At the AM05 level, the (110) surface of TiTaW2 (F-43m) (11.2 Å film) shows a DOS near EF (about ±0.2 eV) of 1.134 states/eV per atom.
At the DFT-r2SCAN level, Ni substituting for Li in Li2O (Fm-3m) (1 in 32) shows a M_tot per cell of 1 μ_B and a maximum site-projected spin moment of 0.920 μ_B.
According to MS-B86bl, a (101) slab of AuPb3 (I-42m) (8.0 Å thin film) has an electron work function of 3.6 eV.
At the r2SCAN+D3(BJ) level, Mg4TeSeCl4 (C2/m) shows a hole conductivity effective mass (directional harmonic mean) of 0.411 m0, an arithmetic mean of the Voigt and Reuss shear moduli of 19.16 GPa, an E_VRH of 47.68 GPa, an excess enthalpy over a mechanical mixture of P-3m1 Mg2TeCl2 and P-3m1 Mg2SeCl2 of 14.65 meV atom⁻¹ and a Poisson's ratio νH in the Hill approximation of 0.244.
According to DFT-PBEsol, Si replacing As (Si_As) in U2AsN2 (P-3m1) (16.7% Si-doped) has a cell length a of 3.773 Å, a lattice parameter c of 6.636 Å, a doped-site bond distance d_avg, averaged over the 6 nearest neighbours of 2.890 Å and a change in cell volume per atom of -0.305 %.
At the DFT-r2SCAN level, Bi2Te2O7 (C2/m) shows an average volume per atom of 17 Å3/atom.
At the vdW-DF3-opt2 level, a (010) slab of HgZn2Te3 (Imm2) (13.2 Å thin film) shows a specific surface energy of 0.4 J m-2.
At the DFT-HSE06 level, a (110)-oriented film of YInBi2 (thickness ≈ 9 Å, Lu substituted for the outermost Y) shows an electron work function of 3.9 eV.
According to r2SCAN+SOC, the (100) surface of BaAuIn2Ge (I4mm) (4.7 Å film) has an electron work function of 3.6 eV.
According to mBEEF, the neutral Sc vacancy (V_Sc) in ScGaAlN3 (Cmc21) (supercell size: 24 atoms) has a M_tot per cell of 3 μ_B and a maximum site-projected spin moment of 0.780 μ_B.
According to DFT (LDA), a (11-20) slab of ordered K0.5Na0.5CuTe (P-3m1) (6.6 Å thin film) has an ionisation energy of 4.5 eV.
According to DFT-PBEsol, Pd4Ni2Pt3 (Fmm2) has an average nearest-neighbor distance around Pt (CN = 12) of 2.700 Å.